Calculated properties

r²SCAN gives tetragonal Sc$_5$CuZn$_4$ intermetallic in No. 123 an atomic volume of 18.2 Å³/atom.